According to PBE, the neutral Va_Si defect (6-fold site) in rhombohedral ordered Ge0.5Si2.5N4 (space group #166) (28 atoms per supercell) has an average displacement of first-nearest-neighbor atoms away from the defect site of 0.149 Å and a max. displacement of host atoms of 0.243 Å. According to r2SCAN+D3(BJ), a sheet of rhombohedral AgP2BiSe6 (space group #148) (2L) has an E_vac − E_CBM of 3.92 eV. According to LDA, tetragonal ordered AgBr0.5Cl0.5 (space group #123) has a V/N of 21.0 Å³ per atom. According to PBE, orthorhombic AuSn2Sb2 (space group #41) (remark: doubtful) has a N(E) within ~0.2 eV of EF of 0.483 states/eV per atom.